Calculations on tetragonal bismuth copper oxide (BiCu2O4) (space group I41/a) with Meep, on r2SCAN+U with the gap of HSE06 yield an extinction ratio of the wire grid at 193 nm of 46.7 dB and a wire grid polarizer transmission (193 nm) of 27 %.

Calculations on gamma-CuI (space group F-43m) with Meep, on r2SCAN+rVV10 with the gap of HSE06 yield an extinction ratio of the wire grid at 193 nm of 40.8 dB and a wire grid polarizer transmission (193 nm) of 28 %.

With Meep, on r2SCAN with the gap of HSE06, we obtain for rhombohedral lanthanum nitride (LaN) (space group R3m) an extinction ratio of the wire grid at 193 nm of 34.5 dB and a wire grid polarizer transmission (193 nm) of 25 %.

Calculations on tetragonal tantalum vanadium oxide (TaVO4) (space group I41md) with Meep, on r2SCAN+U with the gap of HSE06 yield an extinction ratio of the wire grid at 193 nm of 34.1 dB and a wire grid polarizer transmission (193 nm) of 22 %.

Calculations on monoclinic NaHTe (space group P21/m) with Meep, on r2SCAN+rVV10 with the gap of HSE06 yield an extinction ratio of the wire grid at 193 nm of 34.9 dB and a wire grid polarizer transmission (193 nm) of 27 %.

Calculations on NbVO4 (space group I41md) with Meep, on r2SCAN+U with the gap of HSE06 yield an extinction ratio of the wire grid at 193 nm of 37.8 dB and a wire grid polarizer transmission (193 nm) of 25 %.

Calculations on orthorhombic Ga2Ge2S7 (space group Cmc21) (gap: G0W0, wavelength: 193, period: 100, width: 30, height: 150) with Meep, on r2SCAN with the gap of G0W0 from r2SCAN yield an extinction ratio of the wire grid at 193 nm of 35.3 dB and a wire grid polarizer transmission (193 nm) of 18 %.

Calculations on rhombohedral Cu2SnS2Cl2 (space group R-3m) with Meep, on r2SCAN yield an extinction ratio of the wire grid at 193 nm of 29.0 dB and a wire grid polarizer transmission (193 nm) of 30 %.

Calculations on tetragonal PdO with Meep, on r2SCAN yield an extinction ratio of the wire grid at 193 nm of 31.8 dB and a wire grid polarizer transmission (193 nm) of 27 %.

Calculations on CdIn2SnN4 (space group Pmn21) (gap: HSE06, wavelength: 193, period: 100, width: 30, height: 150) with an index that was given by hand (remark: with an index that was given by hand) yield an extinction ratio of the wire grid at 193 nm of 52.9 dB, a wire grid polarizer transmission (193 nm) of 27 %, a film refractive index at 193 nm of 2.23 and a k_film(193 nm) of 1.19.

With Meep, on r2SCAN, we obtain for orthorhombic yttrium iridium germanide (Y2Ir3Ge5) (space group Ibam) (gap: HSE06, wavelength: 193, period: 100, width: 30, height: 150) an extinction ratio of the wire grid at 193 nm of 26.0 dB and a wire grid polarizer transmission (193 nm) of 31 %.

Calculations on rhombohedral cadmium hafnium sulfide (CdHfS3) (space group R-3) (gap: HSE06, wavelength: 193, period: 100, width: 30, height: 150) with an index that was given by hand (remark: with an index that was given by hand) yield an extinction ratio of the wire grid at 193 nm of 47.1 dB, a wire grid polarizer transmission (193 nm) of 28 %, a film refractive index at 193 nm of 2.23 and a k_film(193 nm) of 1.12.

Calculations on rhombohedral magnesium aluminum nitride (Mg3AlN3) (space group R3m) (gap: own, wavelength: 193, period: 100, width: 30, height: 150) with Meep, on r2SCAN yield an extinction ratio of the wire grid at 193 nm of 37.9 dB and a wire grid polarizer transmission (193 nm) of 29 %.

Calculations on Hg2ZnIn6P5S4 (space group I-4m2) (gap: HSE06, wavelength: 193, period: 100, width: 30, height: 150) with Meep, on r2SCAN+rVV10 yield an extinction ratio of the wire grid at 193 nm of 20.7 dB and a wire grid polarizer transmission (193 nm) of 30 %.

With an index that was given by hand, we obtain for monoclinic BiSb3O6 (space group P21) (gap: HSE06, wavelength: 193, period: 100, width: 30, height: 150) (remark: with an index that was given by hand) an extinction ratio of the wire grid at 193 nm of 49.9 dB, a wire grid polarizer transmission (193 nm) of 27 %, a film refractive index at 193 nm of 2.24 and a k_film(193 nm) of 1.19.

Calculations on trigonal cobalt aluminum silicide (Co2AlSi2) (space group P-3m1) (gap: HSE06, wavelength: 193, period: 100, width: 30, height: 150) with Meep, on r2SCAN yield an extinction ratio of the wire grid at 193 nm of 27.2 dB and a wire grid polarizer transmission (193 nm) of 34 %.

With Meep, on r2SCAN+D4 with the gap of HSE06, we obtain for Li4Ag2Te3 (space group P-3m1) an extinction ratio of the wire grid at 193 nm of 21.3 dB and a wire grid polarizer transmission (193 nm) of 33 %.

With Meep, on r2SCAN with the gap of HSE06, we obtain for Li2BaGeS4 (space group I-42m) an extinction ratio of the wire grid at 193 nm of 45.7 dB and a wire grid polarizer transmission (193 nm) of 17 %.

With Meep, on r2SCAN+rVV10 with the gap of HSE06, we obtain for rhombohedral MgGaTeI2 (space group R3m) (gap: HSE06, wavelength: 193, period: 100, width: 30, height: 150) an extinction ratio of the wire grid at 193 nm of 31.1 dB and a wire grid polarizer transmission (193 nm) of 26 %.

Calculations on GeSeS (space group C2) with Meep, on r2SCAN with the gap of HSE06 yield an extinction ratio of the wire grid at 193 nm of 30.8 dB and a wire grid polarizer transmission (193 nm) of 28 %.

With Meep, on r2SCAN, we obtain for rhombohedral Hf3CN (space group R-3) an extinction ratio of the wire grid at 193 nm of 27.1 dB and a wire grid polarizer transmission (193 nm) of 28 %.

With Meep, on r2SCAN with the gap of HSE06, we obtain for InAlO3 (space group P63/mmc) an extinction ratio of the wire grid at 193 nm of 8.9 dB and a wire grid polarizer transmission (193 nm) of 58 %.

With Meep, on r2SCAN+D4, we obtain for trigonal Zr4CN2Cl2 (space group P-3m1) an extinction ratio of the wire grid at 193 nm of 35.5 dB and a wire grid polarizer transmission (193 nm) of 29 %.

With Meep, on r2SCAN with the gap of HSE06, we obtain for chalcopyrite AgAlS2 an extinction ratio of the wire grid at 193 nm of 36.6 dB and a wire grid polarizer transmission (193 nm) of 22 %.